Simulation summary

Compound; Space group; System; Method; Result
IrBe; P6̄m2, No. 187; (202̄1) facet; DFT (r2SCAN); surface energy 2.8 J/m^2
ordered SnAs₁.₅P₀.₅; Cm, No. 8; temperature: 900, bands: hse06, carriers: holes, doping: 19; strained cells' levels (r2SCAN, without spin-orbit coupling); valence-band deformation potential 1.2 eV
RbInTe₂; I4/mcm, No. 140; -; rev-vdW-DF2; volume 36 Å3/atom
BiAlSe₂; I4/mcm, No. 140; -; DFT (r2SCAN); volume 27 Å3/atom
ZnIn3AsSe4; R3m; -; an optimally tuned hybrid (PBE-based, with a spin-orbit correction); calculated difference between the minimum direct gap and the fundamental gap with the optimally tuned hybrid functional 0.00 eV
CaMgSn₂Te₄; P4mm, No. 99; -; r2SCAN+rVV10; magnetization M 0.0 μB/atom
Mg₂ZnN₂; P3m1, No. 156; -; DFT (r2SCAN); "modulus of rigidity (G) 41 GPa; Young's modulus 107 GPa"
Ba₃Fe₃TaSi₂O₁₄; P321, No. 150; -; r2SCAN+U; volume 15 Å3/atom
ScTe; P6̄m2, No. 187; -; r2SCAN+rVV10; magnetization M 0.4 μB/atom
Sc₂CuGa₈; P4/mmm, No. 123; -; DFT (r2SCAN); "r.m.s. velocity on the Fermi surface 7.39 10⁵ m/s; plasma frequency ω_p along a 5.84 eV; ω_p,b 5.84 eV; ω_p,c 4.21 eV"
TeO₂; Pbca, No. 61; (011) facet; r2SCAN+rVV10; surface energy 0.4 J/m^2
In2SnBi2; C2/m; -; r2SCAN+rVV10; "density 8.74 g/cm³; energy above the convex hull of competing phases 124 meV atom⁻¹; E_coh per atom 2.68 eV per atom; electronic density of states at the Fermi level N(E_F) 0.42 per eV per atom"